Computed values

[r2SCAN meta-GGA] rhombohedral NaCd2Zn2P3 (space group R-3m, no. 166): calculated smallest direct gap = 0.81 eV